Computed values

| Crystal | Space group | Functional | Result |
|---|---|---|---|
| Sr2PbO4 | Pbam | a calculation of effective masses (r2SCAN on HSE06's structure, without spin-orbit coupling) | electron density-of-states effective mass 0.40 mₑ; m*_DOS,h 5.07 mₑ; average hole effective mass 3.75 mₑ; minimum interband spacing to the next-higher band over near-edge electron states 1.03 eV; smallest principal value of the conduction-band effective mass tensor 0.34 mₑ; electron effective mass in the heaviest direction 0.47 mₑ |
| ordered InSe0.5S2.5 | P1, No. 1 | r2SCAN+rVV10, without spin-orbit coupling, at 300 K | electron density-of-states effective mass 5.52 mₑ; m*_DOS,h 4.49 mₑ |
| magnesium aluminate spinel | Fd-3m, No. 227 | r2SCAN+rVV10 | electron density-of-states effective mass 0.39 mₑ; m*_DOS,h 16.07 mₑ; minimum interband spacing to the next-higher band over near-edge electron states 2.76 eV; smallest principal value of the conduction-band effective mass tensor 0.40 mₑ; electron effective mass in the heaviest direction 0.40 mₑ; energy separation between the CBM and the opposite-spin conduction band edge 0.00 eV |
| Cs1 S2 Tb1 | P63/mmc, No. 194 | r²SCAN | electron density-of-states effective mass 1.18 mₑ; m*_DOS,h 3.88 mₑ; minimum interband spacing to the next-higher band over near-edge electron states 0.31 eV; smallest principal value of the conduction-band effective mass tensor 0.48 mₑ; electron effective mass in the heaviest direction 0.57 mₑ; energy separation between the CBM and the opposite-spin conduction band edge 0.00 eV |